Simulation summary

compound; symmetry; system; method; remark; result
TiCrFe2Ir2Al2; P-4m2; -; mBEEF; not the ground state; "N(E) within ~0.2 eV of E_F 0.146 states/eV per atom; spin polarisation near the Fermi level 61.09 %; largest local magnetic moment (spin contribution) 2.500 Bohr magnetons"
Mo3SnSSe7; P3m1, no. 156; -; GFN1-xTB (tight binding); doubtful: it relaxed to a cell whose proportions differ from the given one's by over 8%; theoretical minimum direct band gap 0.621 eV
Mn2SeTe; Pmmn, no. 59; +1% (001) biaxial strain; PET-OMat-S (machine-learned potential); not the ground state; "strain energy 1.060 meV/atom; average of the two in-plane principal stresses (tension taken as positive) 0.782 GPa"
LaY3Ag4O4 (lanthanum yttrium silver oxide); I4mm, no. 107; +1% (100) biaxial strain; r²SCAN; -; theoretical E_gap 0.00 eV
Ti2NiF9 (titanium nickel fluoride); P-3m1, no. 164; -; r²SCAN; "doubtful; without LO-TO splitting"; highest optical phonon frequency at Γ 703 cm-1
vacancy-ordered double perovskite Rb2SeBr6; -; -1.2% [111] uniaxial strain; LAK; -; orientationally averaged effective hole mass (harmonic average) 1.825 m₀
W4S6TeSe; P1, no. 1; -; r2SCAN+D3(BJ); -; orientationally averaged effective hole mass (harmonic average) 0.758 m₀
Ba-Sr-Ag-Bi compound BaSrAgBi; F-43m, no. 216; -; GGA-PBEsol; -; "v_L (polycrystal) 2.959 km/s; transverse wave speed c_T in a polycrystalline solid 1.689 km/s; θ_D^el 173.8 K"
WMo2S6 (tungsten molybdenum sulfide); P-6m2, no. 187; -; rev-vdW-DF2; -; V/N 18.4 Å3/atom
Mn-Al compound MnAl; P4/mmm, no. 123; -1.5% [001] uniaxial strain; GGA-PBEsol; -; mean lateral strain ε_lat 0.531 %
HfZr3O8 (hafnium zirconium oxide); P-4m2, no. 115; -; MACE-MPA-0+D3(BJ) (machine-learned potential); -; formation energy per atom -3.61 eV per atom
TiRhCoGe; R3m; -; SevenNet-l3i5 (machine-learned potential); -; V/N 13.6 Å3/atom
K2NaLiPbO4; Cm; -; r²SCAN; -; electron effective mass m* 0.44 m₀
Ga2SbAs; Imm2, no. 44; -; HSE; doubtful: it includes the strain energy of another functional's geometry; energy relative to the Cmmm ordering 17.69 meV/atom
HfCl2 (hafnium chloride); Fmm2, no. 42; -; LDA; -; theoretical E_gap 0.70 eV
Sr4OSe3; P4/mmm, no. 123; -; CAM-B3LYP; -; theoretical minimum direct band gap 5.493 eV
C4H9PO4S; Pc, no. 7; -; SevenNet-l3i5+D3(BJ) (machine-learned potential); -; formation energy per atom -0.47 eV per atom
MoPt2-type Pt2V; -; -; HISS; -; "N(E) within ~0.2 eV of E_F 0.487 states/eV per atom; average electron speed at the Fermi level 6.677 10⁵ m/s"
Hf3Zr3PdSb2 (hafnium zirconium palladium antimonide); P-62m, no. 189; +4.5% (0001) biaxial strain; r²SCAN; -; out-of-plane strain ε_⊥ for the (0001) orientation -3.641 %
Rh-Li compound Rh7Li; Fm-3m, no. 225; -; GFN1-xTB (tight binding); -; V/N 13.6 Å3/atom
Cd4Mg4S7Se; P3m1, no. 156; -; PET-OMat-S+D3(BJ) (machine-learned potential); -; V/N 24.2 Å3/atom
Co-Al-Sn compound Co2Al2Sn; P-3m1, no. 164; in the Co2Al2Ge lattice; GGA-PBEsol; -; N(E) within ~0.2 eV of E_F 0.553 states/eV per atom
CV2; P-3m1, no. 164; +2% (11-20) biaxial strain; SCAN; doubtful: the average over energy may be far from the value at the Fermi level itself, and can even change the other way; N(E) within ~0.2 eV of E_F 0.403 states/eV per atom
KHg2F5 (potassium mercury fluoride); Immm, no. 71; -; r²SCAN; -; "a-axis lattice constant 3.539 Å; lattice constant b 5.938 Å; c lattice constant 11.78 Å; crystallographic density D_x 7.183 g/cm^3; mean nearest-neighbour (NN) spacing 2.345 Å"